Computed values

## trigonal MoTi3Si2 (P-3m1)
r²SCAN results
ρ_calc: 5.526 g/cm^3
average nearest-neighbour interatomic distance: 2.582 Å
unit-cell parameter a: 4.422 Å
unit cell dimension c: 5.247 Å
average distance from the Si site to its 14 nearest neighbors: 2.916 Å

## orthorhombic Sn6NiCo5 (Cmmm)
r²SCAN results
ρ_calc: 9.574 g/cm^3
average nearest-neighbour interatomic distance: 2.695 Å
unit-cell parameter a: 4.440 Å
cell length b: 13.37 Å
unit cell dimension c: 6.225 Å
average distance from the Sn site to its 8 nearest neighbors: 2.715 Å